Computed values

ordered Mg0.5Zn0.5Sc2O4 [F-43m] | rigid-ion Morse (force field) | bulk modulus K: 163 GPa
Hf4CN [Cmmm] | GGA-PBE | bulk modulus K: 185 GPa
ordered Mg0.75Cd0.25O [P-43m] | GGA-PBEsol | bulk modulus K: 116 GPa
ordered Mg0.5Zn0.5HfO3 [R3] | SevenNet-l3i5 (machine-learned potential) | bulk modulus K: 139 GPa